Simulation summary

| compound | symmetry | functional | remark | result | measured |
|---|---|---|---|---|---|
| hexagonal Pt2AsTe | P-6m2, #187 | hybrid DFT (HSE06) | - | ΔH_f -0.27 eV/atom | - |
| tetragonal K2CdSnS4 | I-42m, #121 | DFT (r2SCAN) | - | cell length a 7.802 Å; lattice parameter c 6.762 Å; density ρ 3.530 g/cm^3; mean nearest-neighbour distance 2.660 Å; shortest bond length from Sn to its first coordination sphere 2.418 Å; longest Sn bond length in the first coordination shell 2.418 Å | K2CdSnS4 (monoclinic): density 3.209 g/cm³ (calculated from lattice parameters, X-ray) |
| monoclinic Ti2MoC | C2/m, #12 | DFT (r2SCAN) | - | average Mo-site bond length (10 nearest neighbors) 2.873 Å | - |
| trigonal MgCdHgTe3 | P3m1, #156 | DFT (PBEsol) | doubtful: the gap is so narrow that the bands may be inverted | hole effective mass m_h* harmonically averaged over directions 0.087 m_0 | - |